Simulation summary

Compound, Symmetry, Case, Theory, Result
ScGe, P63/mmc, -, PBEsol, rigidity modulus 45 GPa; modulus of elasticity 114 GPa
AgPS3, C2/m, -, r²SCAN+rVV10, formation energy from the elements -0.2 eV per atom
K2Mo6Se3S3, P-3, -, PBEsol, V/N 22 Å^3/atom
Cd(OH)F, Pnma, -, HSE06+D3, calculated bandgap energy 3.8 eV
YOBr, C2/m, -, r2SCAN, V/N 22 Å^3/atom
Na4CuCl5, C2/m, -, "derived from HSE06, and from the study of self-trapping (r²SCAN, with the carrier's self-interaction removed), with any spin-orbit correction", calculated Eg (incl. any SOC shift) − STH level depth 2.33 eV
(CO2)(SO2F2), P-421m, (203) surface, r²SCAN+rVV10, surface energy γ 0.1 J m-2
Mn2FeRh3, P-3m1, (10-13)-oriented surface, r2SCAN, surface energy γ 2.3 J m-2